DFT results

amorphous Y71Si29 oxynitride with 5% N
functional: r2SCAN+rVV10
remark: a learned potential made the glass
density: 4.544 g/cm³
Young's modulus: 104.240 GPa
mean coordination of the cations: 5.750
mean bond length: 2.181 Å
formation energy: -3.517 eV/atom